Within binary-encounter-Bethe (BEB) theory on Hartree-Fock orbitals with an ωB97M-V threshold, gaseous AuF (name: gold monofluoride) (remark: not checked against measurements; its ionization threshold is unsure; Hartree-Fock's electronic state may differ from DFT's) is found to have a maximum total EI cross section of 6.84 Å² and an electron energy at the ionization cross section maximum of 93 eV.

Within binary-encounter-Bethe (BEB) theory on Hartree-Fock orbitals with an ωB97M-V threshold, gaseous RuF2Cl (name: chlorodifluororuthenium) (remark: not checked against measurements; Hartree-Fock's electronic state may differ from DFT's) is found to have a maximum total EI cross section of 8.78 Å² and an electron energy at the ionization cross section maximum of 94 eV.

Within binary-encounter-Bethe (BEB) theory on Hartree-Fock orbitals with an ωB97M-V threshold, gaseous Ru(CO)3(thf) (name: tricarbonyl(tetrahydrofuran)ruthenium) (remark: not checked against measurements; Hartree-Fock's electronic state may differ from DFT's) is found to have a maximum total EI cross section of 24.3 Å² and an electron energy at the ionization cross section maximum of 86 eV.

gaseous As(CF3)2 (name: bis(trifluoromethyl)arsenic) was studied in binary-encounter-Bethe (BEB) theory on Hartree-Fock orbitals with an ωB97M-V threshold (remark: not checked against measurements), where its maximum total EI cross section equals 11.0 Å² and its electron energy at the ionization cross section maximum equals 111 eV.

Within binary-encounter-Bethe (BEB) theory on Hartree-Fock orbitals with an ωB97M-V threshold, gaseous Hf(NMe2)2(OEt) (name: bis(dimethylamido)(ethoxo)hafnium) (remark: not checked against measurements; Hartree-Fock's electronic state may differ from DFT's) is found to have a maximum total EI cross section of 27.1 Å² and an electron energy at the ionization cross section maximum of 75 eV.

Within binary-encounter-Bethe (BEB) theory on Hartree-Fock orbitals with an ωB97M-V threshold, gaseous SbH2(NCO) (name: dihydrido(isocyanato)antimony) (remark: not checked against measurements) is found to have a maximum total EI cross section of 8.85 Å² and an electron energy at the ionization cross section maximum of 74 eV.

Within binary-encounter-Bethe (BEB) theory on Hartree-Fock orbitals with an ωB97M-V threshold, gaseous NiCl2(PH3) (name: dichloro(phosphine)nickel) (remark: not checked against measurements; its ionization threshold is unsure; Hartree-Fock's electronic state may differ from DFT's) is found to have a maximum total EI cross section of 13.3 Å² and an electron energy at the ionization cross section maximum of 72 eV.

gaseous MgCpBr (name: bromo(cyclopentadienyl)magnesium) was studied in binary-encounter-Bethe (BEB) theory on Hartree-Fock orbitals with an ωB97M-V threshold (remark: not checked against measurements), where its maximum total EI cross section equals 17.0 Å² and its electron energy at the ionization cross section maximum equals 66 eV.

Within binary-encounter-Bethe (BEB) theory on Hartree-Fock orbitals with an ωB97M-V threshold, gaseous TiCl3(OAc) (name: (acetato)trichlorotitanium) (remark: not checked against measurements; Hartree-Fock's electronic state may differ from DFT's) is found to have a maximum total EI cross section of 17.8 Å² and an electron energy at the ionization cross section maximum of 82 eV.

gaseous LiF (name: lithium fluoride) was studied in binary-encounter-Bethe (BEB) theory on Hartree-Fock orbitals with an ωB97M-V threshold (remark: not checked against measurements), where its maximum total EI cross section equals 2.99 Å² and its electron energy at the ionization cross section maximum equals 93 eV.

gaseous SnMe3(dmae) (name: (2-dimethylaminoethoxo)trimethyltin) was studied in binary-encounter-Bethe (BEB) theory on Hartree-Fock orbitals with an ωB97M-V threshold (remark: not checked against measurements), where its maximum total EI cross section equals 26.5 Å² and its electron energy at the ionization cross section maximum equals 76 eV.

gaseous W(CO)(PH3) (name: carbonyl(phosphine)tungsten) was studied in binary-encounter-Bethe (BEB) theory on Hartree-Fock orbitals with an ωB97M-V threshold (remark: not checked against measurements; Hartree-Fock's electronic state may differ from DFT's), where its maximum total EI cross section equals 14.3 Å² and its electron energy at the ionization cross section maximum equals 66 eV.

gaseous WOI (name: iodooxotungsten) was studied in binary-encounter-Bethe (BEB) theory on Hartree-Fock orbitals with an ωB97M-V threshold (remark: not checked against measurements; Hartree-Fock's electronic state may differ from DFT's), where its maximum total EI cross section equals 10.7 Å² and its electron energy at the ionization cross section maximum equals 66 eV.

Within binary-encounter-Bethe (BEB) theory on Hartree-Fock orbitals with an ωB97M-V threshold, gaseous TiCl4(OMe2) (name: tetrachloro(dimethyl ether)titanium) (remark: not checked against measurements; Hartree-Fock's electronic state may differ from DFT's) is found to have a maximum total EI cross section of 21.8 Å² and an electron energy at the ionization cross section maximum of 76 eV.

Within binary-encounter-Bethe (BEB) theory on Hartree-Fock orbitals with an ωB97M-V threshold, gaseous Ru(dmbd)(CO) (name: carbonyl(2,3-dimethylbutadiene)ruthenium) (remark: not checked against measurements; Hartree-Fock's electronic state may differ from DFT's) is found to have a maximum total EI cross section of 23.3 Å² and an electron energy at the ionization cross section maximum of 76 eV.

Within binary-encounter-Bethe (BEB) theory on Hartree-Fock orbitals with an ωB97M-V threshold, gaseous IrOCl2 (name: dichlorooxoiridium) (remark: not checked against measurements; its ionization threshold is unsure; Hartree-Fock's electronic state may differ from DFT's) is found to have a maximum total EI cross section of 11.4 Å² and an electron energy at the ionization cross section maximum of 82 eV.

Within binary-encounter-Bethe (BEB) theory on Hartree-Fock orbitals with an ωB97M-V threshold, gaseous SbCl2(NMe2) (name: dichloro(dimethylamido)antimony) (remark: not checked against measurements) is found to have a maximum total EI cross section of 17.7 Å² and an electron energy at the ionization cross section maximum of 70 eV.

gaseous IrI4 (name: iridium tetraiodide) was studied in binary-encounter-Bethe (BEB) theory on Hartree-Fock orbitals with an ωB97M-V threshold (remark: not checked against measurements; its ionization threshold is unsure; Hartree-Fock's electronic state may differ from DFT's), where its maximum total EI cross section equals 24.5 Å² and its electron energy at the ionization cross section maximum equals 58 eV.

Within binary-encounter-Bethe (BEB) theory on Hartree-Fock orbitals with an ωB97M-V threshold, gaseous Ru(PhEt)(chd) (name: (1,3-cyclohexadiene)(ethylbenzene)ruthenium) (remark: not checked against measurements; Hartree-Fock's electronic state may differ from DFT's) is found to have a maximum total EI cross section of 38.2 Å² and an electron energy at the ionization cross section maximum of 74 eV.

gaseous AlH2(OH) (name: dihydrido(hydroxo)aluminium) was studied in binary-encounter-Bethe (BEB) theory on Hartree-Fock orbitals with an ωB97M-V threshold (remark: not checked against measurements), where its maximum total EI cross section equals 5.38 Å² and its electron energy at the ionization cross section maximum equals 72 eV.

gaseous CCl3O (name: trichloromethoxy radical) was studied in binary-encounter-Bethe (BEB) theory on Hartree-Fock orbitals with an ωB97M-V threshold, where its maximum total EI cross section equals 11.3 Å².

Within binary-encounter-Bethe (BEB) theory on Hartree-Fock orbitals with an ωB97M-V threshold, gaseous HfFCl3 (name: trichlorofluorohafnium) (remark: not checked against measurements; Hartree-Fock's electronic state may differ from DFT's) is found to have a maximum total EI cross section of 12.8 Å² and an electron energy at the ionization cross section maximum of 78 eV.

Within binary-encounter-Bethe (BEB) theory on Hartree-Fock orbitals with an ωB97M-V threshold, gaseous BCl2(OH2) (name: aquadichloroboron) (remark: not checked against measurements) is found to have a maximum total EI cross section of 10.6 Å² and an electron energy at the ionization cross section maximum of 72 eV.

gaseous SiN (name: silicon mononitride) was studied in binary-encounter-Bethe (BEB) theory on Hartree-Fock orbitals with an ωB97M-V threshold, where its maximum total EI cross section equals 4.83 Å².

gaseous GaHI (name: hydridoiodogallium) was studied in binary-encounter-Bethe (BEB) theory on Hartree-Fock orbitals with an ωB97M-V threshold (remark: not checked against measurements), where its maximum total EI cross section equals 9.11 Å² and its electron energy at the ionization cross section maximum equals 56 eV.

Within binary-encounter-Bethe (BEB) theory on Hartree-Fock orbitals with an ωB97M-V threshold, gaseous B(CF3) (name: (trifluoromethyl)boron) (remark: not checked against measurements) is found to have a maximum total EI cross section of 5.94 Å² and an electron energy at the ionization cross section maximum of 106 eV.

gaseous XeF4 (name: xenon tetrafluoride) was studied in binary-encounter-Bethe (BEB) theory on Hartree-Fock orbitals with an ωB97M-V threshold (remark: not checked against measurements), where its maximum total EI cross section equals 7.30 Å² and its electron energy at the ionization cross section maximum equals 115 eV.

Within binary-encounter-Bethe (BEB) theory on Hartree-Fock orbitals with an ωB97M-V threshold, gaseous Co(iPr-amd) (name: (N,N'-diisopropylacetamidinato)cobalt) (remark: not checked against measurements; Hartree-Fock's electronic state may differ from DFT's) is found to have a maximum total EI cross section of 26.6 Å² and an electron energy at the ionization cross section maximum of 78 eV.

Within binary-encounter-Bethe (BEB) theory on Hartree-Fock orbitals with an ωB97M-V threshold, gaseous Ag(PMe3) (name: (trimethylphosphine)silver) (remark: not checked against measurements; Hartree-Fock's electronic state may differ from DFT's) is found to have a maximum total EI cross section of 17.5 Å² and an electron energy at the ionization cross section maximum of 70 eV.

gaseous Mo(OH)2 (name: dihydroxomolybdenum) was studied in binary-encounter-Bethe (BEB) theory on Hartree-Fock orbitals with an ωB97M-V threshold (remark: not checked against measurements; Hartree-Fock's electronic state may differ from DFT's), where its maximum total EI cross section equals 8.54 Å² and its electron energy at the ionization cross section maximum equals 84 eV.

Within binary-encounter-Bethe (BEB) theory on Hartree-Fock orbitals with an ωB97M-V threshold, gaseous AlCl3(NHMe2) (name: trichloro(dimethylamine)aluminium) (remark: not checked against measurements) is found to have a maximum total EI cross section of 19.0 Å² and an electron energy at the ionization cross section maximum of 72 eV.

gaseous IrCp (name: (cyclopentadienyl)iridium) was studied in binary-encounter-Bethe (BEB) theory on Hartree-Fock orbitals with an ωB97M-V threshold (remark: not checked against measurements; Hartree-Fock's electronic state may differ from DFT's), where its maximum total EI cross section equals 17.6 Å² and its electron energy at the ionization cross section maximum equals 71 eV.